Formula, Space group, Functional, Remark, Energy of mixing from PbZrS3 and PbZrSe3 in the R3m structure [meV/atom]
Pb1 S1 Se2 Zr1, Cm, SevenNet-l3i5 (machine-learned potential), doubtful: it includes the strain energy of another functional's geometry, -8.752